crystal, space group, case, method, remark, result
Heusler NbCo2Al (110) surface, -, 4.2 Å film, SOGGA, doubtful: it includes the strain energy of another functional's geometry, E_surf 2.46 J/m^2
MgZn3O4, I4/mmm, "(100) surface, 8.5 Å film", HSE06, -, electron affinity χ 2.92 eV